Calculated properties

Hf2Mn3Ga (P63/mmc, #194) was studied in DFT-HSE06, where its calculated band-gap energy equals 0.0 eV.
Within DFT-r2SCAN, Ca2LaYGa4Ge4 (C2/m, #12) is found to have an E_form of -0.7 eV/atom.
a V2AgO6(110) slab (P-1, #2) (slab thickness = 9.9 Å) was studied in DFT-PBEsol, where its magnetic moment per atom equals 0.1 μB per atom.
A neutral Al-on-Ir antisite defect (Al_Ir) in MgIrRhAl (F-43m, #216) (32-atom supercell, elemental reference states) was studied in MACE-MPA-0 (machine-learned potential), where its E_form equals 1.1 eV.
Within DFT-PBEsol, a neutral Cu vacancy (V_Cu) in Heusler HfCu2Al (32-atom supercell, elemental reference states) is found to have an E_form of 0.7 eV.
a Ti3VAl2N2(11-20) slab (P3m1, #156) (slab thickness = 5.9 Å) was studied in DFT-HSE06, where its DOS near EF (about ±0.2 eV) equals 0.374 states/eV per atom.
Ag2SnSSe2 (Cmc21, #36) was studied in r2SCAN+rVV10, where its calculated band-gap energy equals 0.2 eV.
Within DFT-r2SCAN, a Sc atom occupying a Zr lattice site (Sc_Zr) (next to 2 N and 2 Ru) in Zr4RuN2 (Cmcm, #63) (substituted fraction x = 1/16) is found to have a DOS near EF (about ±0.4 eV) of 0.455 states/eV per atom.